Calculated properties

formula & case & functional & remark & ⁴⁷Ti hyperfine matrix eigenvalue with the smallest absolute value [MHz] & ⁴⁷Ti hyperfine matrix eigenvalue with the second-largest absolute value [MHz] & largest-magnitude principal value of the ⁴⁷Ti hyperfine tensor [MHz] & core correction A1c to the isotropic ⁴⁷Ti HFCC [MHz] \\
\hline
anatase titania & aluminum substituting for titanium (Al_Ti), charge 0, spin 1/2, about Cs symmetry, nucleus: Ti with 6 O at 1.84 to 2.07 Å, 2.07 Å from the atom with the most spin & HSE & a lower, rearranged state exists & 2.91 & 3.46 & 3.62 & -1.22 \\
antiferrodistortive STO & copper substituting for titanium (Cu_Ti), charge -2, spin 1/2, about C1 symmetry, nucleus: Ti with 6 O at 1.86 to 2.06 Å, 3.84 Å from the atom with the most spin, mean of 2 alike & HSE & hardly checked against measurements for such a metal; some of the distortion may be the host's own & -5.03 & -5.08 & -7.47 & 0.70 \\